DFT results

Task: estimate the r²SCAN+rVV10 result for orthorhombic Cs2HfBi2 (#72).
Answer: electron density of states mass 3.8 m_e, effective density of conduction states at 300 K 1.9e+20 per cm³, distance to the next conduction band 0.12 eV, hole mass 0.38 m_e, hole density of states mass 0.66 m_e and effective density of valence states at 300 K 1.3e+19 per cm³

Q: What does r²SCAN+rVV10 give for trigonal Sb2Se2BrCl (#156)?
A: The electron density of states mass is 0.42 m_e, the effective density of conduction states at 300 K is 6.7e+18 per cm³, the distance to the next conduction band is 0.28 eV, the hole mass is 1.0 m_e, the hole density of states mass is 2.1 m_e and the effective density of valence states at 300 K is 7.6e+19 per cm³.

Task: estimate the r²SCAN+U result for MgCrO3 (P-1).
Answer: electron density of states mass 3.5 m_e, effective density of conduction states at 300 K 1.6e+20 per cm³, distance to the next conduction band of its spin 0.16 eV, distance to the conduction bottom of the other spin 1.56 eV, hole mass 3.4 m_e and hole density of states mass 3.4 m_e

Task: estimate the r²SCAN result for trigonal Rb2Bi2Ga2O7 (#164).
Answer: electron density of states mass 1.3 m_e, effective density of conduction states at 300 K 3.7e+19 per cm³, distance to the next conduction band 0.98 eV, hole mass 16 m_e, hole density of states mass 16 m_e and effective density of valence states at 300 K 1.7e+21 per cm³

Task: estimate the r²SCAN result for rhombohedral CaGa2P2 (#166).
Answer: electron density of states mass 1.6 m_e, effective density of conduction states at 300 K 5.3e+19 per cm³, distance to the next conduction band 0.16 eV, hole mass 0.18 m_e, hole density of states mass 0.22 m_e and effective density of valence states at 300 K 2.6e+18 per cm³

Task: estimate the r²SCAN result for Mn2Os(CN)6 (P-31m).
Answer: electron density of states mass 2.2 m_e, effective density of conduction states at 300 K 8e+19 per cm³, distance to the next conduction band of its spin 0.24 eV, hole mass 1.6 m_e, hole density of states mass 3.9 m_e and effective density of valence states at 300 K 1.9e+20 per cm³

Q: What does r²SCAN+rVV10 give for NpI3Br (Cmcm)?
A: The electron density of states mass is 13 m_e, the effective density of conduction states at 300 K is 1.2e+21 per cm³, the distance to the next conduction band of its spin is 0.00 eV, the hole mass is 2.8 m_e, the hole density of states mass is 4.2 m_e and the effective density of valence states at 300 K is 2.2e+20 per cm³.

Q: What does r²SCAN give for CsScH2As2O8 (P-1)?
A: The electron density of states mass is 0.56 m_e, the effective density of conduction states at 300 K is 1.1e+19 per cm³, the distance to the next conduction band is 0.61 eV, the hole mass is 31 m_e, the hole density of states mass is 18 m_e and the effective density of valence states at 300 K is 2e+21 per cm³.

Q: What does r²SCAN+U give for CaMg14VO16 (P4/mmm)?
A: The electron density of states mass is 0.37 m_e, the effective density of conduction states at 300 K is 5.6e+18 per cm³, the distance to the next conduction band of its spin is 1.42 eV, the hole density of states mass is 36 m_e, the effective density of valence states at 300 K is 5.3e+21 per cm³ and the distance to the next valence band of its spin is 0.00 eV.

Q: What does r²SCAN give for monoclinic Sr2ScSbO6 (#14)?
A: The electron density of states mass is 0.73 m_e, the effective density of conduction states at 300 K is 1.6e+19 per cm³, the distance to the next conduction band is 0.00 eV, the hole mass is 2.5 m_e, the hole density of states mass is 8.6 m_e and the effective density of valence states at 300 K is 6.4e+20 per cm³.

Task: estimate the r²SCAN result for monoclinic Li6NIBr2 (#12).
Answer: electron density of states mass 0.45 m_e, effective density of conduction states at 300 K 7.6e+18 per cm³, distance to the next conduction band 0.20 eV, hole mass 4.3 m_e, hole density of states mass 11 m_e and effective density of valence states at 300 K 8.6e+20 per cm³

Task: estimate the r²SCAN+U result for triclinic V2O3 (vanadium sesquioxide) (#2).
Answer: electron density of states mass 8.4 m_e, effective density of conduction states at 300 K 6.2e+20 per cm³, distance to the next conduction band of its spin 0.27 eV, hole mass 4.2 m_e, hole density of states mass 5.6 m_e and effective density of valence states at 300 K 3.3e+20 per cm³

Task: estimate the r²SCAN result for beta-tin tetraborate.
Answer: electron density of states mass 0.67 m_e, effective density of conduction states at 300 K 1.4e+19 per cm³, distance to the next conduction band 0.80 eV, hole mass 1.7 m_e, hole density of states mass 1.7 m_e and effective density of valence states at 300 K 5.5e+19 per cm³

Task: estimate the r²SCAN result for tetragonal KNaSmTaO5 (#129).
Answer: electron density of states mass 0.96 m_e, effective density of conduction states at 300 K 2.4e+19 per cm³, distance to the next conduction band 0.75 eV, hole mass 1.7 m_e, hole density of states mass 3.1 m_e and effective density of valence states at 300 K 1.4e+20 per cm³

Task: estimate the r²SCAN result for monoclinic CsLaW2O8 (cesium lanthanum double tungstate) (#15).
Answer: electron density of states mass 5.9 m_e, effective density of conduction states at 300 K 3.6e+20 per cm³, distance to the next conduction band 0.05 eV, hole mass 3.5 m_e, hole density of states mass 4.4 m_e and effective density of valence states at 300 K 2.3e+20 per cm³

Task: estimate the r²SCAN+rVV10 result for monoclinic NaSr2PuTe4 (#10).
Answer: electron density of states mass 12 m_e, effective density of conduction states at 300 K 1.1e+21 per cm³, distance to the next conduction band of its spin 0.07 eV, hole mass 0.62 m_e, hole density of states mass 0.67 m_e and effective density of valence states at 300 K 1.4e+19 per cm³

Q: What does r²SCAN give for trigonal Li2NpN2 (#164)?
A: The electron density of states mass is 4.0 m_e, the effective density of conduction states at 300 K is 2e+20 per cm³, the distance to the next conduction band of its spin is 0.27 eV, the hole mass is 6.5 m_e, the hole density of states mass is 7.9 m_e and the effective density of valence states at 300 K is 5.6e+20 per cm³.

Q: What does r²SCAN+rVV10 give for Sr6Bi2SbP (P21/c)?
A: The electron density of states mass is 0.16 m_e, the effective density of conduction states at 300 K is 1.6e+18 per cm³, the distance to the next conduction band is 0.41 eV, the hole mass is 1.7 m_e, the hole density of states mass is 1.7 m_e and the effective density of valence states at 300 K is 5.5e+19 per cm³.

Q: What does r²SCAN give for monoclinic Rb2K3AtO6 (#12)?
A: The electron density of states mass is 0.76 m_e, the effective density of conduction states at 300 K is 1.6e+19 per cm³, the distance to the next conduction band is 3.56 eV, the hole mass is 11 m_e, the hole density of states mass is 15 m_e and the effective density of valence states at 300 K is 1.5e+21 per cm³.

Task: estimate the r²SCAN+rVV10 result for trigonal BaMg5Sb4 (#164).
Answer: electron density of states mass 0.92 m_e, effective density of conduction states at 300 K 2.2e+19 per cm³, distance to the next conduction band 0.27 eV, hole mass 0.33 m_e, hole density of states mass 0.43 m_e and effective density of valence states at 300 K 7e+18 per cm³

Q: What does r²SCAN give for Mg3Ti2O7 (Cmc21)?
A: The electron density of states mass is 4.4 m_e, the effective density of conduction states at 300 K is 2.3e+20 per cm³, the distance to the next conduction band is 0.01 eV, the hole mass is 2.0 m_e, the hole density of states mass is 3.5 m_e and the effective density of valence states at 300 K is 1.6e+20 per cm³.

Task: estimate the r²SCAN result for monoclinic Sr2Cu2HfSe5 (#12).
Answer: electron density of states mass 0.65 m_e, effective density of conduction states at 300 K 1.3e+19 per cm³, distance to the next conduction band 1.35 eV, hole mass 0.70 m_e, hole density of states mass 0.81 m_e and effective density of valence states at 300 K 1.8e+19 per cm³

Task: estimate the r²SCAN result for orthorhombic CsRb2MgF5 (#71).
Answer: electron density of states mass 0.57 m_e, effective density of conduction states at 300 K 1.1e+19 per cm³, distance to the next conduction band 1.80 eV, hole mass 10 m_e, hole density of states mass 20 m_e and effective density of valence states at 300 K 2.3e+21 per cm³

Task: estimate the r²SCAN+rVV10 result for monoclinic Cs2KGaI4 (#10).
Answer: electron density of states mass 0.89 m_e, effective density of conduction states at 300 K 2.1e+19 per cm³, distance to the next conduction band 0.65 eV, hole mass 2.5 m_e, hole density of states mass 3.3 m_e and effective density of valence states at 300 K 1.5e+20 per cm³

Q: What does r²SCAN+rVV10 give for orthorhombic BaErAgTe3 (#63)?
A: The electron density of states mass is 0.64 m_e, the effective density of conduction states at 300 K is 1.3e+19 per cm³, the distance to the next conduction band is 0.27 eV, the hole mass is 0.43 m_e, the hole density of states mass is 0.48 m_e and the effective density of valence states at 300 K is 8.3e+18 per cm³.

Task: estimate the r²SCAN+rVV10 result for orthorhombic Rb3OCl (#62).
Answer: electron density of states mass 0.39 m_e, effective density of conduction states at 300 K 6.1e+18 per cm³, distance to the next conduction band 0.69 eV, hole mass 10 m_e, hole density of states mass 15 m_e and effective density of valence states at 300 K 1.5e+21 per cm³

Q: What does r²SCAN+rVV10 give for C12H8N2O4Pd (P21/c)?
A: The electron density of states mass is 2.8 m_e, the effective density of conduction states at 300 K is 1.2e+20 per cm³, the distance to the next conduction band is 0.00 eV, the hole mass is 2.4 m_e, the hole density of states mass is 7.0 m_e and the effective density of valence states at 300 K is 4.6e+20 per cm³.

Q: What does r²SCAN+U+rVV10 give for trigonal CsBaCrCl6 (#149)?
A: The electron density of states mass is 10 m_e, the effective density of conduction states at 300 K is 8.2e+20 per cm³, the distance to the next conduction band of its spin is 0.00 eV, the distance to the conduction bottom of the other spin is 1.34 eV, the hole mass is 13 m_e and the hole density of states mass is 9.4 m_e.

Task: estimate the r²SCAN+U result for monoclinic Na5Ni2(CO3)2(PO4)2 (#6).
Answer: electron density of states mass 15 m_e, effective density of conduction states at 300 K 1.5e+21 per cm³, distance to the next conduction band of its spin 2.47 eV, hole mass 28 m_e, hole density of states mass 15 m_e and effective density of valence states at 300 K 1.4e+21 per cm³

Task: estimate the r²SCAN+rVV10 result for α-cesium tetraiodocadmate (#11).
Answer: electron density of states mass 0.46 m_e, effective density of conduction states at 300 K 7.7e+18 per cm³, distance to the next conduction band 0.55 eV, hole mass 0.90 m_e, hole density of states mass 2.2 m_e and effective density of valence states at 300 K 8.1e+19 per cm³

Task: estimate the r²SCAN+rVV10 result for triclinic UTa2OS6Cl6 (#2).
Answer: electron density of states mass 6.3 m_e, effective density of conduction states at 300 K 4e+20 per cm³, distance to the next conduction band of its spin 0.07 eV, distance to the conduction bottom of the other spin 0.75 eV, hole density of states mass 11 m_e and effective density of valence states at 300 K 8.6e+20 per cm³

Q: What does r²SCAN+rVV10 give for monoclinic GdI3 (gadolinium iodide) (#12)?
A: The electron density of states mass is 42 m_e, the effective density of conduction states at 300 K is 6.9e+21 per cm³, the distance to the next conduction band of its spin is 0.01 eV, the hole mass is 1.4 m_e, the hole mass within layers is 2.7 m_e and the hole density of states mass is 2.6 m_e.